1. α-GaN, Sn–Be defect pair (Sn_Ga–Be_Ga), energetically preferred configuration in each charge state: r²SCAN (remark: not checked against measurements) relaxation volume (charge 0) -0.8 Å³, slope of the formation energy with tensile biaxial strain in the (001) plane (charge 0) 10 meV/%, slope of the formation energy with tensile strain under uniaxial stress along [100] (charge 0, minimum over orientations) 2 meV/%, slope of the formation energy with tensile strain under uniaxial stress along [100] (charge 0, maximum over orientations) 7 meV/%